At the LDA on rescaled PBEsol geometries level, the B step (close-packed, with a triangular microfacet) on the N-ended (111) surface of TiN (space group Fm$\bar{3}$m) (stepped (553) surface, terraces 11.2 Å across, non-reconstructed one-layer step, edge termination of second-lowest PBEsol formation energy with chemical potentials halfway between their limits, most undercoordinated atom N (2 neighbors), N-enriched by 0.33 atoms per repeat length compared with bulk and terraces) (remark: such dipoles came out smaller than the few measured ones) shows a step dipole per period along the edge (positive values lower the work function) of -0.134 D.
At the transition-state theory with Eckart tunneling on PW6B95-D3(BJ)//ωB97X-D3(BJ) level, the gas-phase conversion of MoO$_{2}$Br$_{2}$ to MoO$_{2}$(OOH)Br via protonolysis by H$_{2}$O$_{2}$ with release of HBr (remark: the same calculation in ωB97M-V missed its lab check on rates) shows a log₁₀[k$_{∞}$(100 °C)/(cm³ molec⁻¹ s⁻¹)] of -21.5, a log₁₀[k$_{∞}$(200 °C)/(cm³ molec⁻¹ s⁻¹)] of -20.1, a log₁₀[k$_{∞}$(300 °C)/(cm³ molec⁻¹ s⁻¹)] of -19.2 and a log₁₀[k$_{∞}$(400 °C)/(cm³ molec⁻¹ s⁻¹)] of -18.5.